Simulation summary

## monoclinic ZrO2 in P21/c, Mg on Zr's site next to Y on Zr's site, charge 0, spin 1/2, about C1 symmetry, nucleus: Zr with 7 O at 2.11 to 2.28 Å, 3.12 Å from the atom with the most spin
r2SCAN on HSE06 geometries results
e²qQ/h (⁹¹Zr): -39.1 MHz
atomic spin population (Voronoi partitioning): -0.006 electrons